{"formula": "bilayer of α-In2Se3 (fourfold side down) on α-In2Se3 (fourfold side up) midway between AcBbA BcCaB and AcBbA CaAbC stacking", "case": "at +2% biaxial strain, sites lettered from the bottom, anions in capitals", "xc": "optB86b-vdW", "remark": "not checked against measurements; a layer's own planes slip at some shifts, so it may keep its form only by symmetry; sensitive to the choice of valence shells", "interlayer sliding energy measured from the AcBbA BcCaB registry [meV per unit cell]": 24.16, "interlayer distance between facing atomic planes [angstrom]": 3.149}
{"formula": "bilayer of α-In2Se3-type Ga2Se3 (fourfold side down) on α-In2Se3-type Ga2Se3 (fourfold side up) in AcBbA AbBcA stacking", "case": "sites lettered from the bottom, anions in capitals", "xc": "DFT-LDA", "remark": "not checked against measurements", "interlayer sliding energy measured from the AcBbA BcCaB registry [meV per unit cell]": 63.38, "interlayer distance between facing atomic planes [angstrom]": 3.853}